{"formula": "(0001) face of β-Si3N4 bearing 6.0 NH2 and 6.0 NH per 100 Å²", "case": "reaction N-H* + ScCp3 → N-Sc(C5H5)2* + CpH (first ligand exchange), cell area 1.50 nm²", "xc": "HSE06-D3(BJ)//r²SCAN+rVV10", "calculated gap of the thin slab with its surface states (before the step) [eV]": 4.14, "highest occupied level of the slab (before the step, relative to vacuum) [eV]": -4.87, "lowest unoccupied level of the slab (before the step, relative to vacuum) [eV]": -0.73, "calculated gap of the thin slab with its surface states (after the step, with any gaseous product gone) [eV]": 3.35, "highest occupied level of the slab (after the step, with any gaseous product gone, relative to vacuum) [eV]": -4.88, "lowest unoccupied level of the slab (after the step, with any gaseous product gone, relative to vacuum) [eV]": -1.53}
{"formula": "amorphous oxide of Ga and Zn in the atomic ratio 2:1", "case": "O atom (neighbours Ga at 1.86 Å (which has 4 O), Ga at 1.90 Å (4 O), Zn at 2.08 Å (4 O), Zn at 2.11 Å (4 O)), pristine structure from quench run 2, 1 eV line broadening, absolute energy scale set by the measured peak of ZnO", "xc": "r²SCAN with a full core hole", "remark": "not checked against measurements; a learned potential made the glass", "peak cross-section of the O K-edge absorption (1st of 3 peaks) [Mb]": 1.48, "peak cross-section of the O K-edge absorption (2nd of 3 peaks) [Mb]": 0.93, "peak cross-section of the O K-edge absorption (3rd of 3 peaks) [Mb]": 0.46}
{"formula": "the reaction Co(CO)4* → Co(CO)3* + CO* on Al/Co-terminated CoAl(110) precovered with 3.3 C2H5 per nm²", "case": "0.91 nm² cell", "xc": "harmonic transition-state theory on optB88-vdW//rev-vdW-DF2", "remark": "the same calculation in rev-vdW-DF2 missed its lab check on clean surfaces' barriers; it may split as it lands; the barrier may be too high, as the path starts above the reactants' lowest state; may be too fast, as any rise to the separated fragments isn't counted", "log10 of the forward rate constant in s⁻¹ (200 °C)": 3.6, "log10 of the forward rate constant in s⁻¹ (300 °C)": 5.1, "log10 of the forward rate constant in s⁻¹ (400 °C)": 6.2}
{"formula": "reaction Mo(CH2CHCH2)Cp(CO)2* + O* → Mo(CH2CCH2)Cp(CO)2* + OH* on Mo(111)", "xc": "r²SCAN+rVV10//rev-vdW-DF2", "remark": "the same calculation in rev-vdW-DF2 missed its lab check", "activation barrier from the separately adsorbed reactants [eV]": 1.52}